[rVV10] NiO₂F₂ [P1̄, no. 2]: cell volume per atom = 11.4 A^3/atom